Computed values

According to r2SCAN, CsBa2Ga2F11 (I4/mmm) has a V/N of 17.1 A^3/atom.
At the r2SCAN level, B₂C₆Ca (Fmm2, orthorhombic) shows a V/N of 11.4 A^3/atom.
According to r2SCAN, SrCaCl2F2 (P4/nmm) has a bulk modulus of 57 GPa.
At the r2SCAN level, the Fe-Rh compound Fe₅Rh₃ (Im3̄m, cubic) shows a maximum on-site magnetic moment of 3.30 Bohr magnetons, a μ_0M_s of 2.06 T, a Fermi-level spin polarization magnitude of 43 % and an E(lowest non-FM order) − E(FM) of 198 meV per magnetic atom.